{"formula": "Sr₂BiTaO₆", "sg": "Pmm2", "case": "at a pressure of 8 GPa", "xc": "vdW-DF2", "remark": "doubtful: it relaxed to a cell whose proportions differ from the given one's by over 8%", "electron effective mass m* [m_0]": 1.31}
{"formula": "Sn₃GeSe₈", "sg": "P2/m", "xc": "DFT (r2SCAN)", "electron effective mass m* [m_0]": 0.40}
{"formula": "GaScAl2O6", "sg": "I-42m", "xc": "DFT-PBE", "electron effective mass m* [m_0]": 0.72}
{"formula": "Sc₃Ga₂AlN₆", "sg": "Cm", "case": "biaxial ε∥ = +1.6%, (100) plane", "xc": "DFT-PBE", "electron effective mass m* [m_0]": 0.31}
{"formula": "Hf₃ZrS₄Se₄", "sg": "P3m1", "case": "biaxial ε∥ = +2.4%, (0001) plane", "xc": "PBE+D3(BJ)", "electron effective mass m* [m_0]": 0.64}
{"formula": "ScAlNb2O8", "sg": "C222", "xc": "optB88-vdW", "remark": "doubtful", "electron effective mass m* [m_0]": 0.48}
{"formula": "SiGe₃O₈", "sg": "C2", "case": "biaxially strained by -2.4% in the (010) plane, cell otherwise fixed", "xc": "DFT-PBE", "electron effective mass m* [m_0]": 0.51}
{"formula": "AgHV₂O₆", "sg": "R3", "xc": "DFT-PBEsol", "electron effective mass m* [m_0]": 1.64}
{"formula": "LiZnPS₄", "sg": "I4̄", "xc": "mBJ", "electron effective mass m* [m_0]": 1.35}
{"formula": "TaNb₂VO₁₀", "sg": "Pm", "xc": "DFT-PBE", "remark": "doubtful", "electron effective mass m* [m_0]": 1.08}
{"formula": "fluorite TiO2", "sg": "Fm-3m", "xc": "DFT-PBEsol", "electron effective mass m* [m_0]": 0.67, "experiment": "TiO2 (anatase, I41/amd): electron mass = 1 m_e (smallest effective mass, slightly oxygen-deficient)"}
{"formula": "SnGeS₄", "sg": "P3̄m1", "xc": "DFT (LDA)", "electron effective mass m* [m_0]": 0.38}